Calculated properties

DFT-LDA run on Fe7Ni2, (0001) film, about 7 Å thick ({111} on the underlying cubic axes), with Co for the outermost Fe finished: DOS within ~0.2 eV of EF = 1.278 states/eV per atom, spin polarization around the Fermi energy = -49.67 %, largest local magnetic moment (spin contribution) = 2.581 μ_B
DFT-LDA run on Cu8As(100) (I4/mmm, tetragonal), 7.7 Å slab finished: DOS within ~0.2 eV of EF = 0.235 states/eV per atom